First-principles data

When the bcc Mo(110) / 4 atomic planes of bcc Ta(110) / bcc W(110) junction (listed from the bottom up, strained by up to 2.7%, close-packed rows parallel) is calculated with PBEsol+SOC + Landauer transport (remark: the same calculation in r2SCAN missed its lab check on sharp joins of pure metals; an idealized interface), the specific resistance (resistance × area) is 1.45 fΩ m², the 1 − T̄ for electrons incident from the lower Mo (T̄ = mean transmission probability) is 66.4 %, the ⟨R⟩ for electrons impinging from the top W lead is 45.5 % and the area-normalized Landauer conductance is 0.3849 ×10¹⁵ S/m².

We ran PBEsol + Landauer transport on the fcc Cu(111) / 4 atomic planes of hcp Ti(0001) / hcp Ru(0001) junction (listed from the bottom up, matched at 19:13:16 surface cells, strained by up to 2.4%, each crystal's close-packed rows turned from the last one's by 10° then 14°) (remark: the same calculation in r2SCAN missed its lab check on sharp joins of pure metals; an idealized interface) and found that its specific resistance (resistance × area) is 3.61 fΩ m², its 1 − T̄ for electrons incident from the lower Cu (T̄ = mean transmission probability) is 79.5 %, its ⟨R⟩ for electrons impinging from the top Ru lead is 86.1 % and its area-normalized Landauer conductance is 0.2293 ×10¹⁵ S/m².

When the Σ67 (972)[-111] symmetric tilt grain boundary in bcc Mo is calculated with LAK + Landauer transport (remark: the same calculation in r2SCAN missed its lab check), the specific resistance (resistance × area) is 0.811 fΩ m², the electron reflection coefficient R (mean) is 47.9 % and the area-normalized Landauer conductance is 0.5905 ×10¹⁵ S/m².

When the Σ7 (321)[-111] symmetric tilt grain boundary in CsCl-type NiAl is calculated with LAK + Landauer transport (remark: the same calculation in r2SCAN missed its lab check on pure metals' clean boundaries), the specific resistance (resistance × area) is 0.793 fΩ m², the electron reflection coefficient R (mean) is 45.2 % and the area-normalized Landauer conductance is 0.5703 ×10¹⁵ S/m².

We ran r2SCAN + Landauer transport on the L12 Al3Sc(111) / 4 atomic planes of W2N (fcc metal with ordered N in half of its octahedral holes)(001) / L12 Al3Sc(111) junction (listed from the bottom up, matched at 3:5:3 surface cells, strained by up to 3.1%, close-packed rows parallel, the two leads twinned) (remark: this method missed its lab check on sharp joins of pure metals; an idealized interface) and found that its specific resistance (resistance × area) is 4.55 fΩ m², its electron reflection coefficient R (mean) is 71.1 % and its area-normalized Landauer conductance is 0.1563 ×10¹⁵ S/m².

When the FCC Ir (111) / C11b WSi$_2$ (110) heterostructure (listed from the bottom up, matched at 3:1 surface cells, strained by up to 2.3%, close-packed rows parallel) is calculated with PBEsol+SOC + Landauer transport (remark: the same calculation in r2SCAN missed its lab check on sharp joins of pure metals; an idealized interface; sensitive to the cell, as the crystal has few channels), the specific resistance (resistance × area) is 10.6 fΩ m², the 1 − T̄ for electrons incident from the lower Ir (T̄ = mean transmission probability) is 96.3 %, the R̄ for electrons incident from the upper WSi$_2$ is 50.0 % and the area-normalized Landauer conductance is 0.06902 ×10¹⁵ S/m².

When the interface joining the (111) face of fcc rhodium to the (110) face of CsCl-type RuSi (listed from the bottom up, matched at 15:8 surface cells, strained by up to 1.1%, close-packed rows parallel) is calculated with PBEsol + Landauer transport (remark: the same calculation in r2SCAN missed its lab check on sharp joins of pure metals; an idealized interface), the specific resistance (resistance × area) is 3.18 fΩ m², the 1 − T̄ for electrons incident from the lower Rh (T̄ = mean transmission probability) is 90.1 %, the R̄ for electrons incident from the upper RuSi is 47.7 % and the area-normalized Landauer conductance is 0.2166 ×10¹⁵ S/m².

When the asymmetric 41.0° grain boundary (1 -11 7)/(3 -3 1) (Σ57) in fluorite CoSi2 is calculated with r2SCAN + Landauer transport (remark: this method missed its lab check on pure metals' clean boundaries; a form of nearly equal energy has another resistance), the specific resistance (resistance × area) is 2.35 fΩ m², the average electron reflection coefficient, incident from the (1 -11 7) grain is 65.0 %, the average electron reflection coefficient, incident from the (3 -3 1) grain is 65.5 % and the area-normalized Landauer conductance is 0.2782 ×10¹⁵ S/m².

When the fcc Ir(111) / 1 atomic plane of hcp Ru(0001) / fcc Ir(111) junction (listed from the bottom up, strained by up to 0.4%, close-packed rows parallel, the two leads twinned) is calculated with PBEsol+SOC + Landauer transport (remark: the same calculation in r2SCAN missed its lab check on sharp joins of pure metals; an idealized interface), the specific resistance (resistance × area) is 0.232 fΩ m², the electron reflection coefficient R (mean) is 29.7 % and the area-normalized Landauer conductance is 1.281 ×10¹⁵ S/m².

We ran PBEsol + Landauer transport on the hcp Ru(0001) / L12 Al3Zr(111) junction (listed from the bottom up, matched at 13:3 surface cells, strained by up to 1.3%, each crystal's close-packed rows turned from the last one's by 16°) (remark: the same calculation in r2SCAN missed its lab check on sharp joins of pure metals; an idealized interface) and found that its specific resistance (resistance × area) is 1.72 fΩ m², its 1 − T̄ for electrons incident from the lower Ru (T̄ = mean transmission probability) is 77.3 %, its R̄ for electrons incident from the upper Al$_3$Zr is 52.3 % and its area-normalized Landauer conductance is 0.3774 ×10¹⁵ S/m².

When the asymmetric 85° intergranular boundary (1 -1 0 1)/(-5 6 -1 -7) in Ru (hcp) is calculated with PBEsol + Landauer transport (remark: the same calculation in r2SCAN missed its lab check), the specific resistance (resistance × area) is 0.634 fΩ m², the average electron reflection coefficient, incident from the (1 -1 0 1) grain is 50.6 %, the average electron reflection coefficient, incident from the (-5 6 -1 -7) grain is 51.4 % and the area-normalized Landauer conductance is 0.8048 ×10¹⁵ S/m².

When the Σ5 (001) twist grain boundary in C11b WSi2 is calculated with PBEsol+SOC + Landauer transport (remark: the same calculation in r2SCAN missed its lab check on pure metals' clean boundaries; a lower structure may exist; sensitive to the cell, as the crystal has few channels), the specific resistance (resistance × area) is 14.7 fΩ m², the electron reflection coefficient R (mean) is 68.3 % and the area-normalized Landauer conductance is 0.04638 ×10¹⁵ S/m².